Calculations on Au5Pt [Cmmm] with AM05 yield a N(E) within ~0.2 eV of EF of 0.331 states/eV per atom.

With revTPSS, we obtain for Sc2B [P-3m1] a N(E) within ~0.2 eV of EF of 1.148 states/eV per atom and a mean Fermi speed of 2.039 10⁵ m/s.

With LDA, we obtain for W2Co [Fmmm] a N(E) within ~0.2 eV of EF of 0.540 states/eV per atom and a mean Fermi speed of 4.918 10⁵ m/s.

With SOGGA11, we obtain for AlZnRh2 [Fm-3m] (+2% uniaxial strain along [001]) a N(E) within ~0.2 eV of EF of 0.298 states/eV per atom, a mean Fermi speed of 7.343 10⁵ m/s, an elastic strain energy of 2.920 meV/atom and a stress along the uniaxial loading direction (positive for tension) of 3.621 GPa.

With r2SCAN+SOC, we obtain for Ta3Cr [P4/mmm] (+1% biaxial strain in the (100) plane) a N(E) within ~0.2 eV of EF of 1.195 states/eV per atom, a mean Fermi speed of 4.088 10⁵ m/s, an elastic strain energy of 2.105 meV/atom and a half-trace of the in-plane stress tensor (compression negative) of 2.265 GPa.

With rev-vdW-DF2, we obtain for BaPdInSn2 [I4mm] a N(E) within ~0.2 eV of EF of 0.384 states/eV per atom.

Calculations on PdSe2F [C2221] with PBEsol yield a N(E) within ~0.2 eV of EF of 0.546 states/eV per atom.

With LAK, we obtain for AlZn7 [Fm-3m] a N(E) within ~0.2 eV of EF of 0.264 states/eV per atom.

With vdW-DF-cx, we obtain for NiRh2InC [P4/mmm] (on the lattice of MgRh2NiC) a N(E) within ~0.2 eV of EF of 0.709 states/eV per atom and a largest local spin magnetic moment μ_spin of 0.000 μ_B.

Calculations on V2WSiC4 [P3m1] with PBEsol yield a N(E) within ~0.2 eV of EF of 0.584 states/eV per atom, a shear modulus (VRH average) of 75.45 GPa, an aggregate Young's modulus Y (VRH) of 203.8 GPa, an elastic tensor component C11 of 332.0 GPa, an elastic tensor component C12 of 158.0 GPa and an elastic tensor component C13 of 175.4 GPa.

With optPBE-vdW, we obtain for GaIn3N2SbP [Cm] a N(E) within ~0.2 eV of EF of 0.132 states/eV per atom.

With HSE06, we obtain for HfTiSi [P4/nmm] (+1.6% uniaxial strain along [110]) a N(E) within ~0.2 eV of EF of 0.583 states/eV per atom, an elastic strain energy of 2.592 meV/atom and a stress along the uniaxial loading direction (positive for tension) of 3.152 GPa.

With vdW-DF3-opt1, we obtain for NbWB2 [Amm2] a N(E) within ~0.2 eV of EF of 0.372 states/eV per atom and a mean Fermi speed of 5.871 10⁵ m/s.

Calculations on GaV2C [R3m] with rev-vdW-DF2 yield a N(E) within ~0.2 eV of EF of 0.546 states/eV per atom and a mean Fermi speed of 3.115 10⁵ m/s.

With r2SCAN-L, we obtain for Hf4CN3 [P-3m1] a N(E) within ~0.2 eV of EF of 0.232 states/eV per atom.

With optB88-vdW+SOC, we obtain for In2Ir3CoZr2 [C222] a N(E) within ~0.2 eV of EF of 0.342 states/eV per atom.

With LDA, we obtain for In2AlP2Bi [P-3m1] a N(E) within ~0.2 eV of EF of 0.362 states/eV per atom.

Calculations on PtV3Hf2 [R-3m] with r2SCAN yield a N(E) within ~0.2 eV of EF of 0.776 states/eV per atom.

Calculations on PtTe3 [P4/mmm] with SCAN yield a N(E) within ~0.2 eV of EF of 0.463 states/eV per atom.

With WC, we obtain for YNi [Pm-3m] a N(E) within ~0.2 eV of EF of 0.662 states/eV per atom and a mean Fermi speed of 6.182 10⁵ m/s.

Calculations on Si3C [P-4m2] (+1.6% biaxial strain in the (001) plane) with PBEsol yield a N(E) within ~0.2 eV of EF of 0.119 states/eV per atom, a direction-averaged ωp of 1.628 eV, an unscreened plasma energy in the basal plane of 1.782 eV, a mean ρ0 × λ over crystal directions of 86.30 10⁻¹⁶ Ω m², an in-plane ρ0 × λ (⊥ c) of 73.79 10⁻¹⁶ Ω m² and a ρ × λ parallel to the c axis of 130.6 10⁻¹⁶ Ω m².

With WC, we obtain for Ru2YGeSi [I4mm] (+1% biaxial strain in the (001) plane) (remark: doubtful: the average over energy may be far from the value at the Fermi level itself, and can even change the other way) a N(E) within ~0.2 eV of EF of 0.486 states/eV per atom.

Calculations on InAl2Rh [I-4m2] with LDA yield a N(E) within ~0.2 eV of EF of 0.570 states/eV per atom and a mean Fermi speed of 4.053 10⁵ m/s.

With LDA, we obtain for CdCaTe2 [P4/mmm] a N(E) within ~0.2 eV of EF of 0.307 states/eV per atom, a mean Fermi speed of 3.812 10⁵ m/s, a shear modulus (VRH average) of 22.97 GPa, an aggregate Young's modulus Y (VRH) of 59.97 GPa, an elastic tensor component C11 of 83.25 GPa and an elastic tensor component C12 of 47.11 GPa.